{"compound": "InGaZnO4", "space_group": "P2/m", "system": "Al on Ga's site next to N on O's site, with its cations ordered, in its lowest form at each charge", "method": "DD-r2SCAN", "remark": "the supercell may bias an open shell's anisotropy; not checked against measurements", "algebraically smallest eigenvalue of Pij, the elastic dipole tensor, in the +2 charge state with EF at the valence-band edge (positive if the crystal expands) [eV]": 0.3, "middle principal elastic dipole moment at charge +2, Fermi level at VBM (sign convention: positive expands the crystal) [eV]": 8.8, "highest principal component of the elastic dipole tensor, P_max (charge state +2, Fermi level at the valence band maximum, positive for expansion of the host) [eV]": 18.4}
{"compound": "monoclinic ZrO2", "space_group": "P21/c", "system": "C on O's site next to Si on Zr's site, charge +2, on the O site with 3 Zr at 2.05 to 2.16 Å, atom: Si with 4 O at 1.72 to 1.86 Å and 1 C at 1.85 Å, part of the defect", "method": "DFT-r2SCAN", "ground-state Bader charge of Si [e]": 3.07}
{"compound": "tBuOH adsorbed on Ru(0001), with a full layer of H in fcc hollows", "system": "not dissociated, surface concentration 0.99E14 cm-2", "method": "r2SCAN+rVV10", "remark": "not checked against measurements", "binding energy to the surface (negative if bound) [eV]": -0.44}
{"compound": "electron-induced heterolysis Zr(NH2)2 → Zr(NH2)⁺ + NH2⁻ in the gas phase", "method": "PBE0-D3(BJ)//ωB97X-D3(BJ)", "remark": "not checked against measurements; a ground state's spin is unsure", "thermochemical onset at 0 K [eV]": 9.67}
{"compound": "α-cristobalite SiO2(101) at a single-silanol coverage of 4.9 groups/nm²", "system": "etch step (*O)SiF3 + H2S(g) → *OH + SiF3(SH)(g) (H2S breaking the last Si-O back bond; once the site has reacted with 2 HF), simulation box with 1.63 nm² in-plane area", "method": "HSE06-D3(BJ)//r2SCAN+rVV10 with a CCSD(T) cluster correction", "remark": "not checked against measurements", "adsorption energy of the pre-reaction complex (negative if exothermic) [eV]": -0.48, "E(separated products) − E(separated reactants) [eV]": 0.94, "reaction energy from separated reactants to adsorbed products [eV]": 0.37, "energy required to desorb the volatile reaction product [eV]": 0.57}
{"compound": "B in place of Al at the 180° domain wall on (21-30) in wurtzite AlN", "system": "an IDB* with a kink every 2½ cells, whose step moves those kinks, charge 0, one defect per 82 Å² of wall", "method": "LDA on r2SCAN+rVV10 geometries", "remark": "not checked against measurements", "barrier to the wall stepping through the defect in the more favorable direction [eV]": 0.768, "energy barrier for the domain wall to step through the defect in the harder direction [eV]": 0.773, "overall DW propagation barrier across the defect site (easier direction) [eV]": 1.173, "overall energy barrier for the domain wall to pass the defect, harder direction [eV]": 1.174, "energy barrier for moving the defect-free domain wall over the same wall area [eV]": 0.976}
{"compound": "OsAl", "space_group": "Pm-3m", "system": "Cl on Al's site", "method": "r2SCAN + defect scattering theory", "remark": "not checked against measurements; spin-orbit coupling would change it", "residual resistivity per atomic percent in the dilute limit [μΩ cm per at.%]": 2.65}
{"compound": "amorphous Ga2O3", "system": "Ga atom (neighbours O at 1.89, 1.94, 1.99 and 2.04 Å; nearest metal Ga at 2.94 Å; 2.64 Å from the defect) with the most spin in its sphere at an O vacancy holding one H (charge 0; as H on metal; the missing O was bonded to 3 Ga; nearest metals Ga at 1.8 Å, Ga at 2.0 Å, Ga at 2.6 Å, Ga at 2.7 Å and Ga at 3.0 Å)", "method": "DFT-r2SCAN", "remark": "a learned potential made the glass; it may ionize in a larger cell; this form is never the stable one in HSE06", "spin-up minus spin-down s-electron count in the atomic PAW sphere [electrons]": 0.136, "α minus β p-electron population in the atom's PAW sphere [electrons]": 0.072, "l = 2 spin population in the atom's PAW augmentation sphere [electrons]": 0.007}